We ran r²SCAN with HSE06 band edges + a polaron self-interaction correction on Zn on Hf's site in HfZrO4 (P-1) (an ordered alloy) (remark: a charge may not be stable; the host's gap may be too narrow; the carriers probably lie mostly on the host's atoms) and found that its transition level above valence band (0/-1) is 1.19 eV, its transition level below conduction band (0/-1) is 4.19 eV, its transition level above valence band (-1/-2) is 1.24 eV and its transition level below conduction band (-1/-2) is 4.14 eV.
We ran hybrid DFT (HSE06) on the point defect Sb<sub>Ga</sub> in Ga<sub>7</sub>AlAs<sub>8</sub> (F-43m, #216) (chemically ordered alloy, 4a site, 4 As neighbors, mean bond length 2.46 Å) (remark: spin-orbit coupling matters here, and is left out) and found that its transition level above valence band (+2/+1) is 0.85 eV, its transition level below conduction band (+2/+1) is 0.64 eV, its transition level above valence band (+1/0) is 1.21 eV and its transition level below conduction band (+1/0) is 0.27 eV.
When substitutional vanadium on the Nb site in zeta-Nb<sub>2</sub>O<sub>5</sub> is calculated with hybrid DFT (HSE06) (remark: less sure for a partly filled d or f shell; the host's gap is unsure; this method missed its lab check), the transition level above valence band (0/-1) is 2.38 eV, the transition level below conduction band (0/-1) is 1.70 eV, the transition level above valence band (-1/-2) is 3.18 eV and the transition level below conduction band (-1/-2) is 0.90 eV.
When the point defect C<sub>O</sub> in HfO<sub>2</sub> (Pca2<sub>1</sub>, #29) (4-coordinate O site, mean O–Hf bond length 2.18 Å, spin-only moments 0 μB (charge +6) and 1 μB (charge +5), charge +6 in a higher-lying local minimum) is calculated with DD-r²SCAN (remark: it has rearranged away from the named sites; one charge is never the lowest (negative U); an unsure charge correction; a lower structure may be missing), the transition level above valence band (+6/+5) is 2.25 eV and the transition level below conduction band (+6/+5) is 4.63 eV.